[r2SCAN+rVV10 on rescaled r2SCAN geometries] TiC (Fm-3m), interstitial N, N takes a site of C and pushes that atom out, under 1 bar of N2, if no compound forms (remark: not checked against measurements; the lowest interstitial has a host atom off its site, which may take a high barrier to reach; in the undisturbed crystal it would dissolve less, bind to vacancies much more strongly and perhaps move faster): log₁₀ ceq (dissolved N atoms per host atom, T = 100 °C) = -17.2, log₁₀ ceq (dissolved N atoms per host atom, T = 400 °C) = -11.1, log₁₀ ceq (dissolved N atoms per host atom, T = 800 °C) = -8.1